{"formula": "LaMoO3", "sg": "Pnma, no. 62", "case": "temperature: 300", "xc": "Boltzmann equation in r²SCAN+U", "remark": "without scattering by spins", "mean phonon thermal conductivity κph at 300 K calculated using r2SCAN with a Hubbard U correction [W/(m K)]": 5.24, "minimum over directions of the lattice thermal conductivity κl at 300 K from Boltzmann transport using r2SCAN with a Hubbard U correction [W/(m K)]": 5.04, "ratio of κph along the most conductive direction to that along the least conductive (300 K, Boltzmann equation, r²SCAN+U)": 1.07}
{"formula": "MgFeGaO4", "sg": "P4_122, no. 91", "case": "temperature: 300", "xc": "Boltzmann equation in r²SCAN+U", "remark": "without scattering by spins", "mean phonon thermal conductivity κph at 300 K calculated using r2SCAN with a Hubbard U correction [W/(m K)]": 28.09, "minimum over directions of the lattice thermal conductivity κl at 300 K from Boltzmann transport using r2SCAN with a Hubbard U correction [W/(m K)]": 27.84, "ratio of κph along the most conductive direction to that along the least conductive (300 K, Boltzmann equation, r²SCAN+U)": 1.03}